Task: estimate the harmonic transition-state theory on RPBE//rev-vdW-DF2 result for the conversion of adsorbed N2H4 to adsorbed NH2NH plus adsorbed hydrogen on Ru(0001) covered beforehand by 1.3 DMBD per nm² (1.59 nm² cell, dmbd: 2,3-dimethylbutadiene).
Answer: log10 of the forward rate constant in s⁻¹ (200 °C) 5.5, log10 of the forward rate constant in s⁻¹ (300 °C) 6.9, log10 of the forward rate constant in s⁻¹ (400 °C) 7.9 and log10 of the backward rate constant in s⁻¹ (300 °C, per site at unit coverages) 0.7